Simulation summary

[PBEsol] rhombohedral CuCrSe2 (copper chromium diselenide) [R3m, #160], (11-20) surface, film 5.5 angstroms in thickness: average DOS within approximately ±0.2 eV of the Fermi level = 0.445 states/eV per atom, spin polarization P close to the Fermi level = 100 %, maximum local spin moment = 2.940 Bohr magnetons
[LDA] orthorhombic NiCuAl2 [Imm2, #44]: average DOS within approximately ±0.2 eV of the Fermi level = 0.369 states/eV per atom, Fermi-surface average of v_F = 6.914 10⁵ m/s
[LDA] rock-salt indium phosphide(001) surface, film 11.1 angstroms in thickness: average DOS within approximately ±0.2 eV of the Fermi level = 0.523 states/eV per atom
[PBE] trigonal CrFeTe2(10-10) surface [P-3m1, #164], film 10.4 angstroms in thickness: average DOS within approximately ±0.2 eV of the Fermi level = 0.916 states/eV per atom, spin polarization P close to the Fermi level = -4.98 %, maximum local spin moment = 3.284 Bohr magnetons
[PBEsol] orthorhombic Zn2Al3(010) surface [Immm, #71], film 21.3 angstroms in thickness: average DOS within approximately ±0.2 eV of the Fermi level = 0.361 states/eV per atom
[PBE] Ta2TiC3 [Immm], (001) surface, 9.4 Å film: average DOS within approximately ±0.2 eV of the Fermi level = 0.366 states/eV per atom
[LDA] MnAu2 [I4/mmm]: average DOS within approximately ±0.2 eV of the Fermi level = 0.309 states/eV per atom, Fermi-surface average of v_F = 8.049 10⁵ m/s, spin polarization P close to the Fermi level = -2.25 %, maximum local spin moment = 3.704 Bohr magnetons; vs expt.: ordered moment = 3.04 μB (tetragonal, for Mn, 290 K)
[PBE+D3(BJ)] AgCuIn4 [I422], (100) surface, 6.9 Å film: average DOS within approximately ±0.2 eV of the Fermi level = 0.436 states/eV per atom
[optB86b-vdW] trigonal ordered Zr0.5Ti0.5 [P-3m1, #164]: average DOS within approximately ±0.2 eV of the Fermi level = 1.044 states/eV per atom, Fermi-surface average of v_F = 2.485 10⁵ m/s
[LDA (VWN)] hcp Ru [P63/mmc], (0001) surface, 8.5 Å film: average DOS within approximately ±0.2 eV of the Fermi level = 1.205 states/eV per atom
[PBE] TiS2 [P-3m1], sheet, 3 layers (remark: doubtful): average DOS within approximately ±0.2 eV of the Fermi level = 0.149 states/eV per atom
[r2SCAN] Hf3Ge2 [P4/mbm], (100) surface, 14.2 Å film: average DOS within approximately ±0.2 eV of the Fermi level = 0.672 states/eV per atom
[PW91] MoC [P63/mmc]: average DOS within approximately ±0.2 eV of the Fermi level = 0.378 states/eV per atom
[PBEsol] orthorhombic copper germanium selenide(100) surface [Imm2, #44], film 7.9 angstroms in thickness: average DOS within approximately ±0.2 eV of the Fermi level = 0.169 states/eV per atom
[r2SCAN] trigonal Au2Ag(0001) surface [P-3m1, #164], film 7.0 angstroms in thickness: average DOS within approximately ±0.2 eV of the Fermi level = 0.279 states/eV per atom
[r2SCAN+rVV10] tetragonal WRuN [P4/nmm, #129]: average DOS within approximately ±0.2 eV of the Fermi level = 0.666 states/eV per atom